Calculated properties

Within PBEsol, Na₂SO₄ (space group No. 63) is found to have a mh* (harmonic average over directions) of 3.398 m₀ and a frequency of the highest optical mode at Γ in the computed cell of 1150 1/cm.